PBE run on CdI2 (cadmium iodide) (No. 137) finished: total magnetic moment per atom = 0.0 μB per atom